First-principles data

Ge6Te5S, sheet | PW91 | energy of mixing from GeTe and GeS as such sheets: 10.83 meV/atom